At the harmonic transition-state theory on optB88-vdW//rev-vdW-DF2 level, the reaction BHF2* → BF2* + H* on W(110) (remark: the same calculation in rev-vdW-DF2 missed its lab check on barriers) shows a log10(k_f/s⁻¹) at 200 °C of 11.9, a log10(k_f/s⁻¹) at 300 °C of 12.2, a log10(k_f/s⁻¹) at 400 °C of 12.5, a 300 °C reverse rate constant per site at unit coverages, log10(k/s⁻¹) of 11.0 and a log10 of the fraction of gas-phase collisions with the surface that lead to reaction at 300 °C of 0.0. According to r²SCAN on HSE06 geometries, an O self-interstitial neighboring Si-site C (O_i–C_Si) in low quartz (silica) (charge +1, spin 1/2, about C1 symmetry, nucleus: C with 3 O at 1.27 to 1.28 Å, part of the defect, 3.01 Å from the atom with the most spin) has a spin density integrated over the atom's Voronoi cell of -0.002 electrons. At the rev-vdW-DF2//r²SCAN+rVV10 level, the reaction SiMe2(NMe2)2 → SiMe2(NMe2)* + NMe2* (SiMe2(NMe2)2 = bis(dimethylamino)dimethylsilane) on Pt(111) (clean surface) (cell footprint 1.07 nm²) (remark: not checked against measurements; its electronic state is in doubt) shows a reaction energy to the adsorbed products relative to the separated reactants (annealed surface) of -2.06 eV. At the transition-state theory on r²SCAN+rVV10 level, the reaction Ru(PhEt)(Et-chd) → Ru(PhEt)* + Et-chd* (Ru(PhEt)(Et-chd) = (1-ethyl-1,4-cyclohexadiene)(ethylbenzene)ruthenium) at a full inhibitor layer of aniline (bound by aniline → C6H6N* + ½ H2; 4.5 per nm²) on clean TiN(100) surface (in-plane cell area 1.78 nm², pressure of the gas 10 Pa) (remark: not checked against measurements; a structure isn't fully relaxed; a surface atom is drawn up, over an unknown barrier; from a constrained structure, not a true saddle; its electronic state is in doubt; with estimated vibrations) shows an Arrhenius activation energy for reaction from the adsorbed state (250 °C) of 5.95 eV, a log10 of the forward prefactor in s⁻¹ at 250 °C, with the adsorbed state as the initial state of 13.9, a log10[k(250 °C)/s⁻¹] for the adsorbed precursor state reacting of -43.5 and a base-10 logarithm of the reactive sticking coefficient, 250 °C of -57.9.